First-principles data

## IrAl3 (space group P63/mmc), structure type Na3As, shear plane (11-20), shear direction [1-100], other σij = 0
DFT (r2SCAN) results
minimum phonon frequency over q-points commensurate with a small supercell at a shear strain of 18.7% (excluding acoustic modes at Γ, imaginary given as negative): 1.35 THz

## Al(N(CH3)2)(EtCp) adsorbed on Al/Ru-terminated RuAl(110)
rev-vdW-DF2 results
remark: an adsorbate's ring lies on the surface, and has nearly left its metal; some starts fell apart, so it may be short-lived
q_Bader(ads): 0.07 e
Δφ on adsorption at 1.77 nm² per adsorbate: -0.77 eV
maximum harmonic vibrational wavenumber of the adsorbate: 3084 cm^-1

## one adsorbed Al atom on an Fe(100) substrate
r²SCAN+rVV10 results
remark: this method missed its lab check on barriers
adatom migration barrier for hopping in the most favorable direction: 0.931 eV
Ea (exchange mechanism, adatom with surface atom): 0.989 eV

## dimerized Si(100)-(2×1) with one terminal Si-H bond per dimer atom, etch step H2O2(g) → H2O (near the surface, with no covalent bond to it) + O (on the site's neighbour Si and a further Si), with the surface's Si-Si and As-Si parted (the first reaction of H2O2 near the Si-Si back bond of (*Si)2(*SiH)SiH; doped with As; As in place of a subsurface Si, two bonds from the site), cell area 1.18 nm²
r²SCAN+rVV10 results
remark: for very heavy doping, and the dopant's effect is uncertain by about 0.1 eV
Δμz per cell (surface with adsorbed products − initial surface, z pointing out of the surface): -0.34 e Å

## GaAs, Ir_Ga, charge +1, spin 1/2, about C3v symmetry, nucleus: As with 1 Ir at 2.40 Å and 3 Ga at 2.48 Å, 2.4 Å from the atom with the most spin
r²SCAN on HSE06 geometries results
remark: sensitive to the k-mesh; rough, as it's sensitive to the k-mesh
⁷⁵As nuclear quadrupole coupling constant: -20.4 MHz

## monoclinic HfO2 (space group P21/c), F_i-Y_Hf, charge -2, atom: O with 2 Hf at 2.00 to 2.08 Å, 1 Y at 2.25 Å, 1 F at 2.32 Å and 1 O at 2.42 Å, 2.2 Å from the defect
PBEsol ΔSCF on r²SCAN geometries results
remark: such values missed their lab check
O 1s core-level shift relative to the same site in the perfect crystal: -1.04 eV
O 1s BE shift referenced to the mean over O sites in the pristine host: -1.28 eV

## amorphous In-Zn oxide (In:Zn = 1:1), O atom (of a hydroxyl; neighbours Zn at 2.03 Å (which has 5 O), In at 2.27 Å (6 O), In at 2.36 Å (5 O); H at 0.984 Å; 0.98 Å from the defect) at interstitial H (charge +1; as a hydroxyl; nearest metals Zn at 2.5 Å, Zn at 2.6 Å, Zn at 2.6 Å, In at 2.6 Å and In at 2.8 Å)
HSE06 on r²SCAN geometries results
remark: such values missed their lab check; a learned potential made the glass
¹⁷O NMR quadrupolar coupling parameter C_Q: -5.05 MHz
asymmetry parameter of the nuclear quadrupole interaction: 0.38

## single Cr atom adsorbed at the B step edge (triangular microfacet) of Cu(111)
transition-state theory on RPBE with r²SCAN+rVV10's prefactor results
remark: the same calculation in r2SCAN+rVV10 missed its lab check on barriers; only a scale, as the barrier is under 3 kT
rate constant k(25 °C) per path for terrace hops: 8e+11 s⁻¹
rate constant k(100 °C) per path for terrace hops: 9.1e+11 s⁻¹
rate constant k(250 °C) per path for terrace hops: 1.1e+12 s⁻¹
rate constant k(400 °C) per path for terrace hops: 1.2e+12 s⁻¹

## OH-terminated α-cristobalite SiO2(101) with 4.9 OH nm⁻² as single silanols, reaction O-Mg(C5H5)* + N2H4 → O-Mg(NHNH2)* + CpH (co-reactant's ligand exchange; following O-H* + MgCp2 → O-Mg(C5H5)* + CpH; the grafted Mg is bonded to one O and one OH of the surface), cell area 1.63 nm²
HSE06-D3(BJ)//r²SCAN+rVV10 results
calculated E_gap (thin slab, incl. surface states, before reaction): 4.80 eV
position of the slab's highest filled level on the vacuum scale prior to the reaction step: -6.37 eV
E_LUMO of the slab vs. vacuum (before the step): -1.57 eV
calculated band gap Eg of the thin slab with surface states at the transition-state geometry: 4.97 eV

## reaction Zr(MeCp)* + H* → Zr* + MeCpH* on Si-terminated ZrSi2(021) (axes c < a < b), MeCpH: 1-methylcyclopentadiene
optB88-vdW//rev-vdW-DF2 results
remark: the same calculation in rev-vdW-DF2 missed its lab check; the path's real top is probably higher; only an estimate, as no saddle converged
E_act vs. separately adsorbed reactants: 3.00 eV

## SiC (space group F-43m), under uniaxial strain perpendicular to (111), in-plane lattice parameters fixed
DFT (r2SCAN) results
length of the most stretched Si–C bond at 15% tensile strain: 2.226 Å
length of the most stretched Si–C bond at 16.5% tensile strain: 2.279 Å
length of the most stretched Si–C bond at 18% tensile strain: 2.338 Å

## Ge(001)-2×1 surface without adsorbates, band of the antisymmetric P-H stretch of PH2 bonded to Ge (one mode per cell) at the reacting site after the step PH3(g) → PH2* + H* (at the two atoms of one dimer (bare Ge and bare Ge)), 2.6 nm² surface cell
r²SCAN+rVV10 results
remark: not checked against measurements; the product may have lower forms
surface-normal component of the infrared intensity per cell: 2.6 km/mol

## amorphous Ga2O3, Ga atom (bonded to 4 O at 1.80 to 1.89 Å) (the lower in coupling of 2 such), defect-free, quenched sample 7
DFT (r2SCAN) results
remark: such values missed their lab check; a learned potential made the glass
nuclear quadrupole coupling constant C_Q of ⁷¹Ga: -17.2 MHz
asymmetry parameter of the nuclear quadrupole interaction: 0.44

## compressively strained SiO2/Si(001) (1.5% biaxial), O atom (bonded to 2 Si at 1.60 to 1.71 Å with an angle of 140°; 3.0 Å from the defect's centre; 1.8 Å into the amorphous SiO2 from the interface) at interstitial O (charge -1; spin moment 1 μB; 4.1 Å into the amorphous SiO2 from the interface) in a stack
PBEsol ΔSCF on HSE06 geometries results
remark: atoms' shifts narrowly missed their lab check; one small model of the interface; includes a wider rearrangement of the stack; atoms move off their sites; a lower structure may be missing
O 1s binding energy shift arising from final-state effects, relative to the average line inside the amorphous SiO2 in the absence of the defect: -1.02 eV

## β-Si3N4, H_i-O_N, on N bonded to 3 Si at 1.73 Å on average, magnetization 1 μB per cell at charge -1 and 0 μB per cell at charge -2, not the lowest-energy form at charge -2
r²SCAN + one-dimensional multiphonon theory with HSE06 coupling results
remark: one charge is never the lowest (negative U); the pair isn't bound at some charges; such values missed their lab check badly, and real capture can be far faster
direct multiphonon electron capture cross-section at 300 K, charge state -1: 4.2e-23 cm²

## AuAl2 (space group Fm-3m), vacancy-assisted calcium migration, substitutional on the Al site, paired with V_Al
DFT (r2SCAN) results
Bader charge of Ca in the lowest-energy configuration: 1.39 e
magnetic moment of Ca in the lowest-energy state: 0 μB
defect-induced volume change upon relaxation, lowest-energy state: 10.6 Å3
nearest calcium-gold separation in the lowest-energy state: 2.70 Å
nearest calcium-aluminum separation in the lowest-energy state: 3.21 Å

## GaN(10-10) surface with one NH2 on every surface Ga atom and one H on every surface N atom, etch step *Ga + *NH2 + HCl(g) → *Ga-Cl + NH3(g) (HCl turning NH2 into NH3), cell area 0.99 nm²
HSE06-D3(BJ)//r²SCAN+rVV10 results
remark: not checked against measurements
reaction energy from separated reactants to separated products: -1.05 eV
energy of the separated products relative to the separated reactants for the best site found: -1.20 eV

## C on N's site with added H near the interface of pseudomorphic Al0.25Ga0.75N on GaN(0001), depth 4.2 Å in the GaN, Ga-polar (0001) face against Al0.25Ga0.75N, interface 1
hybrid DFT (HSE06) results
remark: one site in one model; the passivant doesn't stay bonded at the defect; not checked against measurements
detachment energy of hydrogen as a free atom, with the charge state staying at +1: 2.83 eV

## interstitial O near the a-SiO2/a-InGaZnO4 interface, site 4.7 Å deep on the a-InGaZnO4 side of interface 1, coordination 1 Ga + 1 In + 1 O for q = +2, 2 Ga + 2 In for q = -2
hybrid DFT (HSE06) results
remark: one site in one model; a metastable level; its depth differs with its charge; this method missed its lab check
thermodynamic charge-state transition energy (+2/+1) measured from the valence band top of amorphous InGaZnO4: 1.17 eV
(+2/+1) charge transition level below the CBM of amorphous InGaZnO4: 1.46 eV
thermodynamic charge-state transition energy (+2/+1) measured from the valence band top of amorphous SiO2: 1.52 eV
(+2/+1) charge transition level below the CBM of amorphous SiO2: 5.95 eV

## Rh in place of one Ti atom 4.5 Å below the Ti(0001) surface
RPBE on rescaled rev-vdW-DF2 geometries results
remark: the same calculation in rev-vdW-DF2 missed its lab check on pure metals; magnetic, but relaxed without spin
ΔE_sub (Rh from Rh(s), Ti to Ti(s)): -0.99 eV

## amorphous In-Ga-O with In:Ga = 1:2, In atom (neighbours O at 2.10, 2.10, 2.20, 2.21, 2.26 and 2.34 Å; nearest metal Ga at 3.08 Å; 4.64 Å from the defect) at an O vacancy holding one H (charge 0; as H on metal; the missing O was bonded to 1 In and 2 Ga; nearest metals Ga at 1.7 Å, In at 2.1 Å, Ga at 2.4 Å, In at 3.0 Å and Ga at 3.6 Å)
HSE06 on r²SCAN geometries results
remark: a learned potential made the glass; it may ionize in a larger cell; this form is never the stable one in HSE06
integrated s spin density within the atom's PAW sphere: 0.003 electrons
on-site p spin magnetisation within the PAW radius: 0.002 electrons
l = 2 spin population in the atom's PAW augmentation sphere: 0.001 electrons

## nitrogen dangling bond with three Ga neighbours plus an added F atom, near the interface of Si3N4 grown on the polar faces of GaN, depth 1.0 Å in the GaN, N-polar (000-1) face against Si3N4, interface 2
HISS results
remark: one site in one model; a lower structure may be missing; the passivant doesn't stay bonded at the defect; the defect moves or rebonds away from this site; its depth differs with its charge; the same calculation in HSE06 missed its lab check
(-1/-2) charge transition level above the VBM of GaN: 2.32 eV

## HfZrO4 (space group Pc), Ag_Hf, polar orthorhombic phase, Hf and Zr in alternate (001) planes, charge -2, spin 1/2, about C1 symmetry, nucleus: Hf with 7 O at 2.05 to 2.26 Å, 3.7 Å from the atom with the most spin
hybrid DFT (HSE06) results
remark: hardly checked against measurements for such a metal; the isotropic part lacks core polarization
¹⁷⁷Hf principal hyperfine coupling constant (smallest in magnitude): 1.19 MHz
intermediate-magnitude principal value of the ¹⁷⁷Hf hyperfine tensor: 1.50 MHz
¹⁷⁷Hf principal hyperfine coupling constant (largest in magnitude): 3.72 MHz

## Zr(NMe2)4 adsorbed on a free monolayer of WS2, coverage 0.72 per nm², intact
r²SCAN+rVV10 results
surface deformation energy: 0.00 eV
adsorbate deformation energy: 0.35 eV
ΔE_int of the deformed adsorbate and slab: -1.14 eV
Ec^nl contribution to E_ads: -0.81 eV

## InAl3P4 (space group P-43m), Cr on In's site, an ordered alloy
DD-RSH-CAM results
remark: less sure for a partly filled d or f shell; this method missed its lab check
(+1/0) charge transition level above the VBM: 0.24 eV
(+1/0) charge transition level below the CBM: 2.31 eV
(0/−1) charge transition level above the VBM: 1.05 eV
(0/−1) charge transition level below the CBM: 1.50 eV

## hydroxyl-covered anatase TiO2(001) with a terminal OH density of 4.7 × 10¹⁴ cm⁻², C atom (bonded to H and 2 C; one of 3 alike) of intact adsorbed pyridine, adsorbate coverage of 0.78 per nm²
HSE06 ΔSCF on r²SCAN+rVV10 geometries results
remark: the real surface's full reconstruction is left out
C 1s core-level binding energy (CLBE, from the surface's pre-adsorption vacuum level, aligned to one measured peak): 290.72 eV

## Fe monomer at a close-packed step on Mo(110)
transition-state theory on PBEsol with r²SCAN+rVV10's prefactor results
remark: the same calculation in r2SCAN+rVV10 missed its lab check on barriers
rate constant k(25 °C) per path for terrace hops: 9900 s⁻¹
rate constant k(100 °C) per path for terrace hops: 450000 s⁻¹
rate constant k(250 °C) per path for terrace hops: 3.5e+07 s⁻¹
rate constant k(400 °C) per path for terrace hops: 3.9e+08 s⁻¹

## MgAl2O4 spinel (space group Fd-3m), P on O's site
DD-RSH-CAM results
remark: this method missed its lab check on levels
zero-phonon line for hole capture in charge state -1: 5.33 eV
Franck-Condon shift dFC for capture of a hole by a center of charge -1: 1.32 eV
average phonon energy for hole capture in charge state -1: 80 meV
lower bound on the Huang–Rhys factor S for hole capture in charge state -1: 16.4
classical barrier ΔEb for non-radiative hole capture in the -1 charge state: 3.05 eV
peak photon energy emitted if hole capture by the -1 charge state is radiative: 4.01 eV

## the reaction Co(acac)3* → Co(CH3C(O)CHC(CH2)O)(acac)2* + H* on Si-terminated CoSi2(111) precovered with 2.0 N(CH3)2 per nm², 1.49 nm² cell, acac: acetylacetonate
harmonic transition-state theory on RPBE//rev-vdW-DF2 results
remark: may be too fast, as any rise to the separated fragments isn't counted; the reactant is unbound in this method, so this means little
log10(kf/s⁻¹) at 200 °C: -17.2
log10(kf/s⁻¹) at 300 °C: -12.2
log10(kf/s⁻¹) at 400 °C: -8.8

## AlN(10-10) (clean surface), surface N atom (bonded to 3 Al, and to Si of the adsorbate; 0.1 Å above the adsorbate-free surface's top heavy atom) beside intact adsorbed SiH2I2, adsorbate coverage of 1.08 per nm²
r²SCAN+rVV10 results
remark: at best metastable, as a reacted form is lower
shortest N–Al bond: 1.93 Å
longest N-Al bond distance: 1.96 Å
N–Si(ads) bond length: 1.73 Å

## amorphous In-Ga-Zn oxide (In:Ga:Zn = 2:1:3), Ga atom (bonded to 4 O; 3.72 Å from the defect) at an O vacancy (charge +2; the missing O was bonded to 3 In and 1 Zn; nearest metals In at 2.3 Å, In at 2.3 Å, In at 2.4 Å, Zn at 2.8 Å and Zn at 3.3 Å)
HSE06 on r²SCAN geometries results
remark: such values missed their lab check; a learned potential made the glass
nuclear quadrupole coupling constant C_Q of ⁷¹Ga: -11.8 MHz

## vapor-phase ligand metathesis of ReF6 with BH3 giving ReHF5 and BH2F
transition-state theory with Eckart tunneling on PW6B95-D3(BJ)//ωB97X-D3(BJ) results
remark: not checked against measurements; strong spin-orbit coupling is left out
log10 k at 100 °C (high-pressure limit, k in cm³ molecule⁻¹ s⁻¹): -16.4
log10 k at 200 °C (high-pressure limit, k in cm³ molecule⁻¹ s⁻¹): -15.6
log10 k at 300 °C (high-pressure limit, k in cm³ molecule⁻¹ s⁻¹): -15.0
log10 k at 400 °C (high-pressure limit, k in cm³ molecule⁻¹ s⁻¹): -14.6